DFT results

HSE06 ΔSCF on r2SCAN+rVV10 geometries gives an N atom (bonded to 2 H and N) of intact adsorbed N2H4 on clean (0001) surface of β-Si3N4 (at a coverage of 0.67/nm²) (remark: its lab check passed, but had no case like this; the surface is metastable, as it has a lower form) a N 1s binding energy (referenced to the vacuum level of the adsorbate-free surface, calibrated to one measured line) of 406.44 eV and a N 1s binding energy shift relative to the substrate peak of 3.78 eV.
PBEsol ΔSCF on r2SCAN+rVV10 geometries gives an N atom (bonded to 2 C and Hf) of intact adsorbed HfCp(NMe2)3 on fluorinated monoclinic HfO2(001), with 7.6 bridging F per nm² (coverage 0.95 per nm²) (remark: its lab check passed, but had no case like this; one of several forms of this termination; the surface is metastable, as it has a lower form) a N 1s binding energy (referenced to the vacuum level of the adsorbate-free surface, calibrated to one measured line) of 403.58 eV.
r2SCAN ΔSCF on r2SCAN+rVV10 geometries gives an N atom (bonded to 3 C, and to Ta of the surface) of intact adsorbed NMe3 on bare cubic TaN(100), distorted (coverage 0.65 per nm²) (remark: its lab check passed, but had no case like this; the thin slab distorts; the surface is metastable, as it has a lower form; the slab is probably too thin, so it may be 0.4 eV off; the hole is probably overscreened in this small cell) a N 1s BE (vs. E_F, one-point calibration to experiment) of 401.53 eV, a N 1s binding energy shift relative to the substrate peak of 3.11 eV and a N 1s XPS shift due to final-state effects, measured from the substrate's own peak of 1.80 eV.
r2SCAN ΔSCF on HSE06 geometries gives an added N atom (bonded to 2 H at 1.00 to 1.01 Å and 1 Si at 1.70 Å; 0.3 Å into the amorphous SiO2 from the Si0.75Ge0.25/SiO2 interface at the channel's upper face) at a Si dangling bond (backed by one Ge, one O and one Si) with added NH2 (charge 0; 0.3 Å into the amorphous SiO2 from the Si0.75Ge0.25/SiO2 interface at the channel's upper face) in a stack of HfO2/SiO2 on strained Si0.75Ge0.25(001) lattice-matched in plane to Si (remark: atoms' shifts narrowly missed their lab check; one small model of the interface; the alloy is an ordered stand-in) a nitrogen 1s core-electron binding energy (ref. Si0.75Ge0.25 VBM, single-line experimental calibration) of 397.97 eV.
RPBE ΔSCF on r2SCAN+rVV10 geometries predicts that an N atom (bonded to 2 C and As; one of 2 alike) of intact adsorbed As(NMe2)3 on clean Cu(111) (at a coverage of 1.14/nm²) (remark: its lab check passed, but had no case like this; the hole is probably overscreened in this small cell) has a N 1s BE (vs. E_F, one-point calibration to experiment) of 398.90 eV.
r2SCAN ΔSCF on r2SCAN+rVV10 geometries gives an N atom (bonded to 2 C and Ti; one of 2 alike) of intact adsorbed Ti(NMe2)4 on clean m-ZrO2(-111) (at a coverage of 0.75/nm²) (remark: its lab check passed, but had no case like this) a N 1s binding energy (referenced to the vacuum level of the adsorbate-free surface, calibrated to one measured line) of 402.45 eV.
PBEsol ΔSCF on r2SCAN+rVV10 geometries gives an N atom (in C7H19N2Sn; bonded to 2 C and Sn, and to Zn of the surface; one of 2 alike) of the adsorbed product of the step O-H* + Sn(iPr)(NMe2)3 → O-Sn(iPr)(NMe2)2* + HNMe2 on hydroxylated wurtzite ZnO(0001), with 5.6 bridging OH per nm² (coverage 0.92 per nm²) (remark: its lab check passed, but had no case like this; the slab has an unscreened polarization field; the slab's own field lowers the top's lines by roughly 0.2 eV against the substrate's; the product may have lower forms) a N 1s binding energy (referenced to the vacuum level of the adsorbate-free surface, calibrated to one measured line) of 401.59 eV.
PBEsol ΔSCF on r2SCAN+rVV10 geometries gives an N atom (bonded to 2 C and Hf) of intact adsorbed HfCp(NMe2)3 on clean Ir(111) (at a coverage of 0.98/nm²) (remark: its lab check passed, but had no case like this; partly dissociated, with a bond stretched by over 18%; the hole is probably overscreened in this small cell; a charge-transfer final state, so the main line may lie higher) a N 1s BE (vs. E_F, one-point calibration to experiment) of 397.80 eV.
PBEsol ΔSCF on r2SCAN+rVV10 geometries gives an N atom (bonded to 3 F, and to W of the surface) of intact adsorbed NF3 on clean W(110) (at a coverage of 0.88/nm²) (remark: its lab check passed, but had no case like this; at best metastable, as a reacted form is lower) a N 1s BE (vs. E_F, one-point calibration to experiment) of 404.78 eV.
PBEsol ΔSCF on r2SCAN+rVV10 geometries gives an N atom (in C9H24HfN3; bonded to 2 C and Hf; one of 3 alike) of the adsorbed product of the step Hf(NEtMe)4 → Hf(NEtMe)3* + NEtMe* on siloxane-bridged bare (0001) termination of α-quartz SiO2 (at a coverage of 0.70/nm²) (remark: its lab check passed, but had no case like this; the product may have lower forms) a N 1s binding energy (referenced to the vacuum level of the adsorbate-free surface, calibrated to one measured line) of 403.15 eV.
RPBE ΔSCF on r2SCAN+rVV10 geometries gives an N atom (in C4H10N; bonded to 2 C, and to Ti of the surface) of the adsorbed product of the step SiH2(NEt2)2 → SiH2(NEt2)* + NEt2* on clean (100) surface of TiN (at a coverage of 0.86/nm²) (remark: its lab check passed, but had no case like this; the program warned about the relaxation's electronic state; the product may have lower forms; the hole is probably overscreened in this small cell) a N 1s BE (vs. E_F, one-point calibration to experiment) of 397.80 eV and a N 1s binding energy shift relative to the substrate peak of 0.58 eV.
r2SCAN ΔSCF on HSE06 geometries gives an added N atom (bonded to 3 Si at 1.78 to 1.79 Å; 2.5 Å into the 4H-SiC from the interface) at N on C's site with added H (charge 0; 2.1 Å into the 4H-SiC from the interface) in a stack of heterostructure of SiO2 on 4H-SiC with (11-20) substrate orientation (remark: atoms' shifts narrowly missed their lab check; one small model of the interface) a binding-energy separation between the N 1s core level and the 4H-SiC VBM (calibrated with one measured line) of 396.35 eV.
HSE06 ΔSCF predicts that an added N atom (bonded to 1 O at 1.50 Å, 1 Si at 1.74 Å and 1 In at 2.12 Å; 1.6 Å into the amorphous SiO2 from the interface) at an O vacancy with added N (charge +1; 1.6 Å into the amorphous SiO2 from the interface) in a stack of amorphous SiO2 on an amorphous InGaZnO4 substrate (structural model 2) (remark: atoms' shifts narrowly missed their lab check; one small model of the interface) has a N 1s photoelectron binding energy E_b (from the a-InGaZnO4 valence-band top, scale anchored to one experimental line) of 397.02 eV.
RPBE ΔSCF on r2SCAN+rVV10 geometries predicts that an N atom (bonded to 2 C and Ta) of intact adsorbed Ta(NtBu)(NEt2)3 on clean NiSi(010) surface (indexed in Pnma with b as the shortest axis) (at a coverage of 0.44/nm²) (remark: its lab check passed, but had no case like this; the thin slab distorts; the surface is metastable, as it has a lower form) has a N 1s BE (vs. E_F, one-point calibration to experiment) of 398.60 eV.
PBEsol ΔSCF on r2SCAN+rVV10 geometries predicts that a surface N atom (bonded to H and Si, and to C of the adsorbate; level with the adsorbate-free surface's top heavy atom) beside reacted CF2 (turned into CHF2 (with H from the slab, on N)) on Si(100)-(2×1), with one NH2 and one H on each dimer, and every NH2 on the same side of the row (coverage 0.85 per nm²) (remark: other products may be lower) has a N 1s binding energy (referenced to the vacuum level of the adsorbate-free surface, calibrated to one measured line) of 403.20 eV.
r2SCAN ΔSCF on r2SCAN+rVV10 geometries predicts that a surface N atom (bonded to 3 Ga, and to C of the adsorbate; 0.1 Å above the adsorbate-free surface's top heavy atom) beside reacted hexafluoroacetylacetone (enol) (split into C5HF6O2 (on Ga and N) and H (on N)) on clean (10-10) surface of GaN (at a coverage of 1.01/nm²) (remark: its lab check passed, but had no case like this; other products may be lower) has a N 1s binding energy (referenced to the vacuum level of the adsorbate-free surface, calibrated to one measured line) of 402.76 eV, a N 1s binding energy shift relative to the substrate peak of 0.97 eV, an initial-state contribution to the N 1s core-level shift relative to the substrate peak of 0.65 eV and a N 1s XPS shift due to final-state effects, measured from the substrate's own peak of 0.32 eV.
PBEsol ΔSCF on r2SCAN+rVV10 geometries predicts that an N atom (in C2H6N; bonded to 2 C, and to Ge of the surface) of the adsorbed product of the step SiH(NMe2)3 → SiH(NMe2)2* + NMe2* on bare Ge(100), with buckled dimers (p(2×2)) (coverage 0.78 per nm²) (remark: its lab check passed, but had no case like this; the product may have lower forms) has a N 1s binding energy (referenced to the vacuum level of the adsorbate-free surface, calibrated to one measured line) of 402.60 eV.
PBEsol ΔSCF on r2SCAN+rVV10 geometries gives an N atom (in a molecule with no bond to the surface; bonded to 2 C and Ta; N-C 1.45 Å, N-Ta 1.98 Å) of intact adsorbed Ta(NMe2)5 on hydroxyl-covered (0001) face of alpha-Al2O3 bearing 15.3 bridged OH groups per square nanometre (at a coverage of 0.73/nm²) (remark: its lab check passed, but had no case like this) a N 1s binding energy (referenced to the vacuum level of the adsorbate-free surface, calibrated to one measured line) of 402.84 eV.
LAK ΔSCF on r2SCAN geometries predicts that an added N atom (bonded to 1 Ta at 1.85 Å and 2 Hf at 2.14 to 2.19 Å; 2.1 Å into the amorphous HfO2 from the electrode's outer plane) at N on O's site (2.1 Å into the amorphous HfO2 from the electrode's outer plane) in a stack of sandwich of non-crystalline HfO2 between TaN(001) slabs (oxygen content raised by 4.8 atoms per nm²) (remark: atoms' shifts narrowly missed their lab check; one small model of the interface; the stack has a lower, rebuilt form; includes a wider rearrangement of the stack) has a Fermi-level-referenced N 1s binding energy (calibrated with one measured line) of 396.21 eV and a shift in the nitrogen 1s binding energy from its average in the interior of the electrode in the structure without the defect of -1.76 eV.